* α-Al2O3 (R-3c), interstitial Co, charge +2, spin 3/2, about Ci symmetry, nucleus: O with 4 Al at 1.90 to 2.09 Å and 1 Co at 1.98 Å, 1.98 Å from the atom with the most spin, mean of 2 alike: PBEsol on HSE06 geometries ¹⁷O isotropic hyperfine coupling constant -14.1 MHz, ¹⁷O anisotropic HFCC A_aniso (A∥ = A_iso + 2A_aniso) -4.35 MHz, e²qQ/h for ¹⁷O 1.85 MHz, atomic spin population (Voronoi partitioning) 0.089 electrons
* HfO2 (Pca21), Y on Hf's site next to Zr on Hf's site, charge 0, spin 1/2, about C1 symmetry, nucleus: O with 3 Hf at 2.13 to 2.25 Å and 1 O at 2.35 Å, with the most spin: HSE06 hybrid DFT (remark: the electron may be partly the host's own) ¹⁷O isotropic hyperfine coupling constant -53.6 MHz, ¹⁷O anisotropic HFCC A_aniso (A∥ = A_iso + 2A_aniso) -92.5 MHz, e²qQ/h for ¹⁷O -9.22 MHz, quadrupole asymmetry parameter 0.07, atomic spin population (Voronoi partitioning) 0.585 electrons, spin-up minus spin-down s occupation in the atom's PAW sphere 0.011 electrons